DFT results

Within hybrid DFT (HSE06), Cr(Al) in AlN (space group Fm-3m) (site fraction 1/27) is found to have a calculated widest gap near the Fermi level of 4.657 eV, a calculated gap between filled and empty levels of 4.657 eV, a net spin moment of the cell of 3 μB and a largest spin moment on one atom of 2.591 μB. Experimentally, undoped AlN (P63mc) has a band gap of 6.0 eV (direct). ordered Cu2CdGeSe0.5S0.5Te3 (space group Cm) was studied in hybrid DFT (HSE06), where its mean distance from Se to its 4 nearest neighbours equals 2.494 Å and its mean distance from S to its 4 nearest neighbours equals 2.389 Å.